NbCoSi (R-3m) was studied in HSE06 hybrid DFT, where its lowest Γ-point phonon frequency excluding acoustic modes (imaginary reported as negative) equals 166.0 cm^-1.
Within rVV10, TaSn2S6 (C2/m) is found to have a lowest Γ-point phonon frequency excluding acoustic modes (imaginary reported as negative) of 16.87 cm^-1.
Within DFT (PBEsol), Hg2Zn5Se7 (I-4m2) is found to have a lowest Γ-point phonon frequency excluding acoustic modes (imaginary reported as negative) of 14.01 cm^-1.
V3Nb (Cmcm) was studied in PET-OMat-S (machine-learned potential), where its lowest Γ-point phonon frequency excluding acoustic modes (imaginary reported as negative) equals 115.1 cm^-1.
K2Na3Br5 (C2/m) was studied in SevenNet-l3i5+D3(BJ) (machine-learned potential), where its lowest Γ-point phonon frequency excluding acoustic modes (imaginary reported as negative) equals 34.29 cm^-1.
Within PET-OMAD-S (machine-learned potential), ZrGeW2Si2 (Amm2) is found to have a lowest Γ-point phonon frequency excluding acoustic modes (imaginary reported as negative) of 43.16 cm^-1.
Within SevenNet-l3i5 (machine-learned potential), RbYIn2I6 (R3) (remark: doubtful: it relaxed to a cell whose proportions differ from the given one's by over 8%) is found to have a lowest Γ-point phonon frequency excluding acoustic modes (imaginary reported as negative) of 18.31 cm^-1.
Within DFT (PBEsol), RbYbSe2 (P6_3/mmc) is found to have a lowest Γ-point phonon frequency excluding acoustic modes (imaginary reported as negative) of 31.58 cm^-1, a one-third of the trace of the high-frequency dielectric tensor of 5.693, a directionally averaged long-wavelength refractive index of 2.386 and an optical birefringence (extraordinary minus ordinary) of -0.282.
PtAg3 (I4/mmm) was studied in PET-OMat-S (machine-learned potential), where its lowest Γ-point phonon frequency excluding acoustic modes (imaginary reported as negative) equals 104.3 cm^-1.
Within SevenNet-0 (machine-learned potential), LaInTeSe (R3m) is found to have a lowest Γ-point phonon frequency excluding acoustic modes (imaginary reported as negative) of 31.39 cm^-1.
Within MACE-MPA-0 (machine-learned potential), Ba3V2O6 (I4/mmm) is found to have a lowest Γ-point phonon frequency excluding acoustic modes (imaginary reported as negative) of 59.62 cm^-1.
antiperovskite Yb3AlC (Pm-3m) was studied in SevenNet-0 (machine-learned potential), where its lowest Γ-point phonon frequency excluding acoustic modes (imaginary reported as negative) equals 43.60 cm^-1.
Within PET-OMat-S (machine-learned potential), SrGeS2 (P4/mmm) is found to have a lowest Γ-point phonon frequency excluding acoustic modes (imaginary reported as negative) of -202.7 cm^-1.
Within DFT (PBEsol), Ag4Zn3 (I4/mmm) is found to have a lowest Γ-point phonon frequency excluding acoustic modes (imaginary reported as negative) of 65.57 cm^-1.
Within EAM (force field), AlCu5 (P2/m) (remark: doubtful: it relaxed to a cell whose proportions differ from the given one's by over 8%) is found to have a lowest Γ-point phonon frequency excluding acoustic modes (imaginary reported as negative) of 61.09 cm^-1.
Pt8Cd (I4/mmm) was studied in PET-MAD-S 1.6 (machine-learned potential), where its lowest Γ-point phonon frequency excluding acoustic modes (imaginary reported as negative) equals 81.94 cm^-1.
CO2 (P42/mnm) (at 6 GPa) was studied in DFT-LDA, where its lowest Γ-point phonon frequency excluding acoustic modes (imaginary reported as negative) equals 178.0 cm^-1.
HfNiSi3 (Cmmm) was studied in PET-OMat-S (machine-learned potential), where its lowest Γ-point phonon frequency excluding acoustic modes (imaginary reported as negative) equals -41.52 cm^-1.
Within HSE06 hybrid DFT, Mg3LaSc2 (P4/mmm) is found to have a lowest Γ-point phonon frequency excluding acoustic modes (imaginary reported as negative) of 73.78 cm^-1.
Within PET-MAD-S 1.6 (machine-learned potential), LaPtAuAl2 (P4/nmm) is found to have a lowest Γ-point phonon frequency excluding acoustic modes (imaginary reported as negative) of 46.24 cm^-1.
Within DFT (PBEsol), LiAgSO4 (I-4) is found to have a lowest Γ-point phonon frequency excluding acoustic modes (imaginary reported as negative) of 85.29 cm^-1, a one-third of the trace of the high-frequency dielectric tensor of 2.670, a directionally averaged long-wavelength refractive index of 1.634 and an optical birefringence (extraordinary minus ordinary) of 0.018.
C28H30O2S2 (P-1) was studied in rVV10, where its lowest Γ-point phonon frequency excluding acoustic modes (imaginary reported as negative) equals 38.24 cm^-1.
Cs2InCrCl6 (Fm-3m) was studied in PET-OMat-S (machine-learned potential) (remark: not the ground state), where its lowest Γ-point phonon frequency excluding acoustic modes (imaginary reported as negative) equals 16.13 cm^-1.
NaRuBi2O6 (R3) was studied in SevenNet-l3i5 (machine-learned potential), where its lowest Γ-point phonon frequency excluding acoustic modes (imaginary reported as negative) equals 69.71 cm^-1.
BaPbHgO2Br2 (Cm) was studied in DFT (PBEsol), where its lowest Γ-point phonon frequency excluding acoustic modes (imaginary reported as negative) equals 49.04 cm^-1, its one-third of the trace of the high-frequency dielectric tensor equals 4.940 and its directionally averaged long-wavelength refractive index equals 2.223.
Within MACE-MPA-0 (machine-learned potential), Ca2SO (Pmma) is found to have a lowest Γ-point phonon frequency excluding acoustic modes (imaginary reported as negative) of -57.29 cm^-1.
La2Pd4In3Si (P-4m2) was studied in SevenNet-0 (machine-learned potential), where its lowest Γ-point phonon frequency excluding acoustic modes (imaginary reported as negative) equals -31.30 cm^-1.
Measurements on unstrained Y2Si2O7 (phase not stated) find a refractive index of 1.744 (at 589 nm, greatest principal value). α-yttrium disilicate (-1% [001] uniaxial strain) was studied in r2SCAN meta-GGA, where its lowest Γ-point phonon frequency excluding acoustic modes (imaginary reported as negative) equals 55.45 cm^-1, its one-third of the trace of the high-frequency dielectric tensor equals 3.291 and its directionally averaged long-wavelength refractive index equals 1.814.
Within DFT (PBEsol), half-Heusler titanium nickel tin (F-43m) is found to have a lowest Γ-point phonon frequency excluding acoustic modes (imaginary reported as negative) of 225.9 cm^-1 and an optical birefringence (extraordinary minus ordinary) of 0.000.
Within rVV10, C32H16O6 (P2_1/c) (pressure: 1 GPa) is found to have a lowest Γ-point phonon frequency excluding acoustic modes (imaginary reported as negative) of 14.26 cm^-1.
Hf2AlO (P6_3/mmc) was studied in WC, where its lowest Γ-point phonon frequency excluding acoustic modes (imaginary reported as negative) equals 59.65 cm^-1.
Within MACE-MPA-0 (machine-learned potential), CrTa4ZrB6 (P2/m) is found to have a lowest Γ-point phonon frequency excluding acoustic modes (imaginary reported as negative) of 125.6 cm^-1.